Cl2 adsorbed on bare rutile-phase SnO2(110), adsorbed as the whole molecule, 0.78 per square nanometre | HSE06-D3//r2SCAN+rVV10 (remark: not checked against measurements; depends on the slab's thickness; at best metastable, as a reacted form is lower in r2SCAN+rVV10) | adsorption energy (negative if bound): -0.72 eV
Si2Cl6 adsorbed on Si-terminated tetragonal MoSi2(112) precovered with 4.8 Br per nm², 1.24 nm² cell | RPBE//rev-vdW-DF2 (remark: the same calculation in rev-vdW-DF2 missed its lab check on clean surfaces) | adsorption energy (negative if bound): 0.22 eV | change in adsorption energy from the clean surface (positive if weaker): -0.16 eV
Pt(MeCp)Me3 adsorbed on GaN(0001), with OH on three in four of the top Ga atoms and H2O on the rest, coverage 0.95 per nm², intact | HSE06-D3//r2SCAN+rVV10 (remark: not checked against measurements; the slab has an unscreened polarization field; the surface is metastable, as it has a lower form) | adsorption energy (negative if bound): -0.69 eV
Al(CH3O)(CH3)2 adsorbed on the ZrAl3(110) surface, D0₂₃ structure, Al-terminated | optB88-vdW//rev-vdW-DF2 (remark: the same calculation in rev-vdW-DF2 missed its lab check; some starts fell apart, so it may be short-lived) | adsorption energy (negative if bound): -1.94 eV | formation energy (against Al(s), CH4(g), H2O(g) and H2(g)): -0.54 eV
pyridine adsorbed on bare rutile GeO2(110), adsorbed as the whole molecule, 0.93 per square nanometre | ωB97M-V//r2SCAN+rVV10 (remark: depends on the slab's thickness) | adsorption energy (negative if bound): -2.02 eV
H2O on Mo(110) with 2.9 preadsorbed (CH3)3CN per nm², supercell area of 1.75 nm² | RPBE//rev-vdW-DF2 (remark: the same calculation in rev-vdW-DF2 missed its lab check on clean surfaces) | adsorption energy (negative if bound): 0.08 eV
EtOH adsorbed on bare monoclinic ZrO2(001), adsorbed as the whole molecule, 0.93 per square nanometre | RPBE-D3//r2SCAN+rVV10 (remark: the surface is metastable, as it has a lower form; at best metastable, as a reacted form is lower in r2SCAN+rVV10) | adsorption energy (negative if bound): -1.29 eV
Al(C2H5)3 on iPr-dad-precovered Al/Ni-terminated NiAl(110) (1.2 iPr-dad/nm²), 1.64 nm² cell, iPr-dad: 1,4-diisopropyl-1,4-diazabutadiene | r2SCAN+rVV10//rev-vdW-DF2 (remark: the same calculation in rev-vdW-DF2 missed its lab check on clean surfaces) | adsorption energy (negative if bound): -1.47 eV
Ir(EtCp)(chd) adsorbed on Ir(111) precovered with 5.6 NH per nm², 1.61 nm² cell, chd: 1,3-cyclohexadiene | optB88-vdW//rev-vdW-DF2 (remark: the same calculation in rev-vdW-DF2 missed its lab check on clean surfaces; the layer rearranges into a lower form than its reference; the search may have missed a lower arrangement of the layer) | adsorption energy (negative if bound): -1.01 eV
W(CO)6 on amorphous Al2O3 (7.2 F per nm²), adsorbed as the whole molecule, 0.90 per square nanometre | rev-vdW-DF2//r2SCAN+rVV10 (remark: not checked against measurements; one small patch, and a learned potential made the glass; the surface is metastable, as it has a lower form) | adsorption energy (negative if bound): -0.76 eV
Rh(100) with adsorbed HCOOH | rev-vdW-DF2 (remark: this method missed its lab check) | adsorption energy (negative if bound): -0.79 eV | formation energy (against H2O(g), CH4(g) and H2(g)): 1.18 eV
Al(N(CH3)2)3 adsorbed on Al-terminated θ-CuAl2(001) precovered with 3.8 N(CH3)2 per nm², supercell area of 1.83 nm² | rev-vdW-DF2 (remark: this method missed its lab check on clean surfaces; the surface itself rearranges; the layer rearranges into a higher form than its reference, and a lower one may exist) | adsorption energy (negative if bound): -0.79 eV | change in adsorption energy from the clean surface (positive if weaker): 1.89 eV